[r2SCAN with spin–orbit coupling] InBiTe (space group Pnma), electron transport (remark: The undoped crystal's own electrons and holes change the coefficient by 10 μV/K or more up to 10¹⁹ per cm³ at 600 K and up to 10¹⁹ at 900 K, and the second set's often at heavier doping and lower temperature too. Those values hang on the gap, and on giving electrons and holes the same relaxation time. r2SCAN usually makes a gap too narrow. HSE06 gives these bands a gap of 0.37 eV): Seebeck coefficient at 300 K (doping 1e+18 per cm³) = -399 μV/K, Seebeck coefficient at 300 K (doping 1e+19 per cm³) = -210 μV/K, Seebeck coefficient at 300 K (doping 1e+20 per cm³) = -76 μV/K, Seebeck coefficient at 300 K (doping 1e+21 per cm³) = -35 μV/K
[HSE06 with spin–orbit coupling] GeF2 (space group Pnma), holes: Seebeck coefficient at 300 K (doping 1e+18 per cm³) = 655 μV/K, Seebeck coefficient at 300 K (doping 1e+19 per cm³) = 458 μV/K, Seebeck coefficient at 300 K (doping 1e+20 per cm³) = 266 μV/K, Seebeck coefficient at 300 K (doping 1e+21 per cm³) = 116 μV/K
[HSE06 with spin–orbit coupling] 1T-PtSe2 (space group P-3m1), electrons: Seebeck coefficient at 300 K (doping 1e+18 per cm³) = -105 μV/K, Seebeck coefficient at 300 K (doping 1e+19 per cm³) = -147 μV/K, Seebeck coefficient at 300 K (doping 1e+20 per cm³) = -120 μV/K, Seebeck coefficient at 300 K (doping 1e+21 per cm³) = -79 μV/K
[r2SCAN with spin–orbit coupling] Y2BeO4 (space group Pnma), holes: Seebeck coefficient at 300 K (doping 1e+18 per cm³) = 627 μV/K, Seebeck coefficient at 300 K (doping 1e+19 per cm³) = 430 μV/K, Seebeck coefficient at 300 K (doping 1e+20 per cm³) = 238 μV/K, Seebeck coefficient at 300 K (doping 1e+21 per cm³) = 93 μV/K
[r2SCAN with spin–orbit coupling] SnGe₂F₈ (space group C2/m), valence-band holes: Seebeck coefficient at 300 K (doping 1e+18 per cm³) = 724 μV/K, Seebeck coefficient at 300 K (doping 1e+19 per cm³) = 526 μV/K, Seebeck coefficient at 300 K (doping 1e+20 per cm³) = 328 μV/K, Seebeck coefficient at 300 K (doping 1e+21 per cm³) = 140 μV/K
[HSE06 with spin–orbit coupling] ZrCs₂Cl₆ (space group Fm3̄m), electron transport: Seebeck coefficient at 300 K (doping 1e+18 per cm³) = -742 μV/K, Seebeck coefficient at 300 K (doping 1e+19 per cm³) = -544 μV/K, Seebeck coefficient at 300 K (doping 1e+20 per cm³) = -345 μV/K, Seebeck coefficient at 300 K (doping 1e+21 per cm³) = -147 μV/K
[HSE06 with spin–orbit coupling] WYN₃ (space group R3c), electron transport: Seebeck coefficient at 300 K (doping 1e+18 per cm³) = -602 μV/K, Seebeck coefficient at 300 K (doping 1e+19 per cm³) = -405 μV/K, Seebeck coefficient at 300 K (doping 1e+20 per cm³) = -214 μV/K, Seebeck coefficient at 300 K (doping 1e+21 per cm³) = -51 μV/K
[HSE06 with spin–orbit coupling] Ca₁₀P₆O₂₄Se (space group P3̄), electron transport: Seebeck coefficient at 300 K (doping 1e+18 per cm³) = -467 μV/K, Seebeck coefficient at 300 K (doping 1e+19 per cm³) = -273 μV/K, Seebeck coefficient at 300 K (doping 1e+20 per cm³) = -110 μV/K, Seebeck coefficient at 300 K (doping 1e+21 per cm³) = -27 μV/K
[HSE06 with spin–orbit coupling] CdSnAsP (space group Cc), holes: Seebeck coefficient at 300 K (doping 1e+18 per cm³) = 389 μV/K, Seebeck coefficient at 300 K (doping 1e+19 per cm³) = 221 μV/K, Seebeck coefficient at 300 K (doping 1e+20 per cm³) = 112 μV/K, Seebeck coefficient at 300 K (doping 1e+21 per cm³) = 41 μV/K
[r2SCAN with spin–orbit coupling] rhombohedral perovskite CeBaO₃, valence-band holes: Seebeck coefficient at 300 K (doping 1e+18 per cm³) = 531 μV/K, Seebeck coefficient at 300 K (doping 1e+19 per cm³) = 336 μV/K, Seebeck coefficient at 300 K (doping 1e+20 per cm³) = 170 μV/K, Seebeck coefficient at 300 K (doping 1e+21 per cm³) = 89 μV/K
[HSE06 with spin–orbit coupling] CuAlS₂O₈ (space group C2/m), electron transport: Seebeck coefficient at 300 K (doping 1e+18 per cm³) = -429 μV/K, Seebeck coefficient at 300 K (doping 1e+19 per cm³) = -236 μV/K, Seebeck coefficient at 300 K (doping 1e+20 per cm³) = -82 μV/K
[HSE06] TmRh3C (space group Pm-3m), electrons: Seebeck coefficient at 300 K (doping 1e+18 per cm³) = -6 μV/K, Seebeck coefficient at 300 K (doping 1e+19 per cm³) = -6 μV/K, Seebeck coefficient at 300 K (doping 1e+20 per cm³) = -7 μV/K, Seebeck coefficient at 300 K (doping 1e+21 per cm³) = -12 μV/K